First-principles data

NaTl2ScF6 (space group Fm-3m) was studied in DFT-r2SCAN, where its calculated density equals 6.22 g/cc, its signed distance to the hull of all other phases (positive above) equals -32 meV atom⁻¹ and its cohesive energy (E_coh) equals 4.57 eV atom⁻¹.
Within DFT (HSE06), BaNi4O8 (space group R-3m) is found to have a HSE06 starting-point band gap for G0W0 of 1.61 eV.
Within r²SCAN+rVV10, 1T-zirconium diselenide is found to have a compression modulus of 34 GPa.
Within DFT-r2SCAN, Co3Al3Si4 (space group Im-3m) is found to have an atomic volume of 13.0 Å^3/atom.